Simulation summary

lonsdaleite (C) (P63/mmc) by GGA-PBEsol → hole effective mass m_h* harmonically averaged over directions 0.454 m_0; vs measured: C (diamond, Fd-3m): hole mass = 0.75 m_e (Hall effective mass)
Ge₂SnCl₈ (C2/m, no. 12) by r2SCAN+rVV10 → hole effective mass m_h* harmonically averaged over directions 0.839 m_0
AlIn₄P₂Sb₃ (Cm, no. 8) by r²SCAN (remark: doubtful: the gap is so narrow that the bands may be inverted) → hole effective mass m_h* harmonically averaged over directions 0.286 m_0
Hf3SnS8 (P2/m), sheet, 1 layer by DFT-LDA → hole effective mass m_h* harmonically averaged over directions 0.303 m_0
Rb₂KTa₂NbO₉ (P3m1, no. 156) by GGA-PBEsol (remark: doubtful) → hole effective mass m_h* harmonically averaged over directions 1.455 m_0
Ag₂SiSeTe₂ (Cmc2₁, no. 36) by GGA-PBEsol (remark: doubtful: the gap is so narrow that the bands may be inverted) → hole effective mass m_h* harmonically averaged over directions 0.491 m_0
CsTl₂NbTe₃Se (Cm, no. 8) by GGA-PBEsol → hole effective mass m_h* harmonically averaged over directions 0.418 m_0, enthalpy of mixing ΔH_mix from the I-42m end members CsTl₂NbTe₄ and CsTl₂NbSe₄ -4.628 meV/atom
Mg₂GaAl₂InO₈ (Cm, no. 8) by LAK (remark: doubtful) → hole effective mass m_h* harmonically averaged over directions 1.989 m_0
K5LiSb2 (R-3m) by r²SCAN (remark: doubtful) → hole effective mass m_h* harmonically averaged over directions 1.248 m_0
Fe₈Si₇Ge (R3, no. 146) by HSE (remark: doubtful) → hole effective mass m_h* harmonically averaged over directions 1.536 m_0
K2AgAuC4 (Pmmm) by GGA-PBEsol (remark: doubtful) → hole effective mass m_h* harmonically averaged over directions 0.647 m_0
Al₄N₃P (Pm, no. 6) by mBJ → hole effective mass m_h* harmonically averaged over directions 0.441 m_0